crystal & space group & system & functional & remark & configurational energy (P3 ordering taken as zero) [meV/atom] \\
\hline
trigonal GeSi$_{3}$O$_{8}$ & P312, #149 & P312 ordered phase, 38% dissimilar pairs & DFT (LDA) & doubtful: it includes the strain energy of another functional's geometry & -0.496 \\